Simulation summary

When Ag1 Nb3 (No. 10) is calculated with DFT (PBEsol), the density of states within about 0.2 eV of the Fermi energy is 0.740 states/eV per atom and the Fermi velocity averaged over the Fermi surface is 4.112 10⁵ m/s. When h-ScN (P63/mmc) is calculated with DFT (PBEsol), the Voigt–Reuss–Hill shear modulus is 70.91 GPa, the E_Hill is 186.8 GPa and the Poisson's ratio (Hill) is 0.317.